SevenNet-l3i5 (machine-learned potential) predicts that monoclinic BaSr3Sn2O8 (Cm) has a formation enthalpy of -2.37 eV atom⁻¹.

WC gives cubic CaLaPdAu (F-43m) (remark: doubtful: it includes the strain energy of another functional's geometry) a formation enthalpy of -0.75 eV atom⁻¹.